Formula, Symmetry, Case, Theory, Result
CoSe4V, Cmmm, at 5 GPa, BLYP, density of states N(E) averaged over approximately EF ± 0.2 eV 0.988 states/eV per atom
Ge2SeTe, -, "2D form, -1% uniaxial strain in its plane, at right angles to a shortest lattice vector", PBE0@PBE, calculated energy band gap 1.60 eV